Simulation summary

When Zr2Ti2S7Se (Cm) (external pressure of 4 GPa) is calculated with HSE12s, the calculated electronic band gap is 0.2 eV.

We ran AM05 on niobium tungsten boride (NbWB2) (Amm2) and found that its volume is 11 Å³/atom.